Q: What does HSE06 at r²SCAN's lattice give for a complex of a hydrogen interstitial defect and a fluorine-on-oxygen substitution in alpha-quartz GeO2 (q = 0, point group C1)?
A: The bond length H-Ge (at the defect) is 1.487 Å and the bond length F-Ge (at the defect) is 1.726 Å.